Simulation summary

* HfTiBr5Cl3 [P1]: PBE+D3(BJ) mixing energy relative to HfTiCl8 and HfTiBr8 in the P2 structure 2.005 meV/atom